DFT results

r²SCAN predicts that the (110) surface of TiMnFeGe (space group F-43m) (ending in TiMnFeGe over TiMnFeGe) has a surface energy γ of 1.59 J/m².

r²SCAN gives the (010) surface of SiO2 (space group Ibam) (ending in O over Si) a surface energy γ of 2.41 J/m². Experimentally, SiO2 (phase not stated) has a mean surface energy of 0.287 J/m².